{"compound": "slab model of the orthorhombic Pca21 Hf0.5Zr0.5O2 (011) surface (free-standing, 16 cation layers)", "system": "polar axis c, Hf and Zr in alternate planes, bare", "method": "PBEsol on r²SCAN+rVV10 geometries", "remark": "not checked against measurements; unsure, as the film's gap is nearly or fully closed in r2SCAN+rVV10; includes the effect of the field from its faces' net charge; it may have no barrier to the lower form; only metastable", "slab energy in excess of the bulk crystal divided by the total area of both surfaces [J/m²]": 1.915, "energy with respect to the bulk monoclinic (P21/c) phase [meV per cation]": 335.2}
{"compound": "SiO2(101) (α-cristobalite, single SiOH: 4.9 nm⁻²)", "system": "Ga atom (bonded to O and 2 C, and to O of the surface) of intact adsorbed GaMe2(OiPr), coverage 0.61 per nm²", "method": "r²SCAN ΔSCF on r²SCAN+rVV10 geometries", "remark": "not checked against measurements", "core-level Ga 2p3/2 binding-energy shift (relative to Ga bonded to O and 2 C in gaseous GaMe2(OiPr)) [eV]": -0.25, "initial-state part of the Ga 2p3/2 shift (relative to Ga bonded to O and 2 C in gaseous GaMe2(OiPr)) [eV]": 0.36, "final-state (screening) part of the Ga 2p3/2 shift (relative to Ga bonded to O and 2 C in gaseous GaMe2(OiPr)) [eV]": -0.61}
{"compound": "gaseous SnF4(PMe3)", "system": "name: tetrafluoro(trimethylphosphine)tin", "method": "binary-encounter-Bethe (BEB) theory on G0W0 levels//ωB97X-D3(BJ)", "remark": "not checked against measurements", "total electron-impact ionization cross section at 12 eV [Å²]": 0.0866, "total electron-impact ionization cross section at 15 eV [Å²]": 0.798, "total electron-impact ionization cross section at 20 eV [Å²]": 4.64, "total electron-impact ionization cross section at 30 eV [Å²]": 11.2, "total electron-impact ionization cross section at 50 eV [Å²]": 17.3, "total electron-impact ionization cross section at 70 eV [Å²]": 19.3}
{"compound": "gas-phase dissociation MnCp(C2Me2)(CO) → MnCp(CO) + MeC≡CMe", "system": "C2Me2: 2-butyne", "method": "PBE0-D3(BJ)//ωB97X-D3(BJ)", "remark": "not checked against measurements; a ground state's spin is unsure", "bond dissociation energy (BDE) at 0 K [eV]": 1.02}
{"compound": "orthorhombic Hf0.5Zr0.5O2 capacitor with W(001) electrodes and 6.0 excess oxygen atoms per nm²", "system": "added N atom (bonded to 2 W at 1.94 to 2.08 Å and 1 Hf at 2.14 Å; 1.3 Å outside the electrode's outer plane that the polarization points away from) at N on O's site (1.3 Å outside the electrode's outer plane that the polarization points away from) in a stack", "method": "PBEsol ΔSCF on r²SCAN geometries", "remark": "atoms' shifts narrowly missed their lab check; one small model of the interface; the stack has a lower, rebuilt form; the oxide's binding energies are probably too high", "N 1s BE (vs. EF, calibrated to one measured line) [eV]": 396.40}
{"compound": "initially clean GaAs(110) with 3.0 Cl atoms added per nm²", "system": "recoil ejection of GaCl from the surface, kick along the outward normal to the group GaCl as a whole with ligands that it shared with its neighbours, which has 3 Ga-As and 1 Cl-Ga bonds to the surface and whose Ga lies 1.91 Å below the highest atom, 1.35 nm² cell at 0 K", "method": "PBEsol on r²SCAN geometries", "remark": "not checked against measurements", "single-point removal energy of neutral GaCl with no geometry optimization [eV]": 4.92}
{"compound": "niobium nitride (NbN)", "space_group": "P-6m2", "system": "vacancy-assisted Cr migration, on Nb's site, paired with a vacancy of Nb, rich limits set by the pure elements or spontaneous vacancies, ignoring other compounds", "method": "r2SCAN", "remark": "this method missed its lab check; diffusion in real samples may be far faster", "Q with thermal equilibrium vacancies (Nb-rich limit) [eV]": 5.90, "Q with thermal equilibrium vacancies (N-rich limit) [eV]": 3.24}
{"compound": "Bi atom occupying an W site in amorphous W2C", "system": "mean over sites", "method": "RPBE on r²SCAN geometries", "remark": "not checked against measurements; a learned potential made the glass; some hops don't start from their lowest state; only 2 sites gave a value; sites were chosen for an easy hop of the host's atom", "migration energy for exchange with a neighbouring W vacancy [eV]": 0.33}
{"compound": "bare buckled-dimer Si(100)-p(2×2) + H (1.7 nm⁻²)", "system": "recoil ejection of SiH from the surface, kick along the outward normal to the group SiH as a whole, which has 3 Si-Si bonds to the surface and whose Si lies 1.38 Å below the highest atom, 1.18 nm² cell at 0 K", "method": "r²SCAN+rVV10 on r²SCAN geometries", "remark": "the same calculation in r2SCAN missed its lab check on differences between elements' cohesive energies", "single-point removal energy of neutral SiH with no geometry optimization [eV]": 7.04}
{"compound": "surface reaction SiHCl3(ads) → SiCl3(ads) + H(ads) on Ni/Si-terminated NiSi(111) initially covered with CO at 8.6 per nm²", "system": "1.16 nm² cell", "method": "RPBE//rev-vdW-DF2", "remark": "the surface itself rearranges; the reactant is unbound in this method, so this means little", "activation energy from the adsorbed reactant [eV]": 2.89}
{"compound": "clean TiN(100)", "system": "Ti atom (in Cl2Ti; bonded to 2 Cl, and to N of the surface) of the adsorbed product of the step TiCl3* → TiCl2* + Cl* (earlier: TiCl4 dissociates at its bond to Cl), coverage 0.86 per nm²", "method": "r²SCAN ΔSCF on r²SCAN+rVV10 geometries", "remark": "its lab check passed, but had no case like this; its calibration, in a metal, may not carry over; the product may have lower forms; less sure for a transition metal in a compound", "Ti 2p3/2 core-level binding energy relative to EF (calibrated against one experimental peak) [eV]": 454.24}
{"compound": "1.9 F/nm² adsorbed on the initially bare 4H-SiC (11-20) surface", "system": "1.07 nm² cell", "method": "r²SCAN+rVV10", "remark": "this method missed its lab check on level shifts", "modification-induced vacuum level shift, measured against the potential deep inside the slab [eV]": 0.28}
{"compound": "zinc-blende gallium phosphide", "space_group": "F-43m", "system": "Ge substitutional on P, charge 0, spin 1/2, about C1 symmetry, nucleus: P with 4 Ga at 2.35 to 2.37 Å, 3.91 Å from the atom with the most spin", "method": "PBEsol on HSE06 geometries", "remark": "sensitive to the k-mesh; the isotropic part lacks core polarization; in a test radical the isotropic part was over 25% off the all-electron value", "isotropic ³¹P hyperfine coupling constant [MHz]": 17.3, "dipolar ³¹P hyperfine coupling T (A∥ = A_iso + 2T) [MHz]": 16.4}
{"compound": "heavily doped BAs (F-43m) with 1.56% substitution of As by Te ([Te] = 5.7×10²⁰ cm⁻³)", "system": "periodic array of neutral dopants, at the undoped r2SCAN lattice, no spin-orbit coupling", "method": "TASK on r²SCAN geometries", "remark": "not checked against measurements", "ΔEC on doping, lowest sublevel of the split edge [eV]": -0.073, "spectral weight (split conduction band edge, lowest level) [%]": 83, "dopant-induced shift of the second-lowest CBM sublevel [eV]": -0.017, "unfolding weight of the second CBM sublevel in order of increasing energy [%]": 15}
{"compound": "dinickel silicide (Ni2Si)", "space_group": "Pnma", "system": "vacancy-assisted Zn migration, on Ni's site, paired with a vacancy of Ni, axes b < a < c", "method": "optB86b-vdW on r²SCAN geometries", "remark": "not checked against measurements", "Eb(solute–vacancy), with Eb > 0 for attraction [eV]": 0.17}
{"compound": "the aqueous oxidation of the Ge-H bond of GeH2(GeH3)-H (a cluster model of germanium) by H2O2 with NH3", "system": "3 further explicit waters, etchant at 1 mol/L, its parts already together, one-step oxidation", "method": "PBE0-D3(BJ)/SMD//B3LYP-D4", "remark": "this method missed its lab check; the change with temperature is unreliable; B3LYP-D4 and ωB97M-V disagree, so the saddle may be misplaced; ωB97M-V's barriers for Ge and SiGe are far above those from measured etch rates", "log₁₀(k_TST/s⁻¹) per bond (80 °C, [preassociated etchant] = 1 M)": -8.0}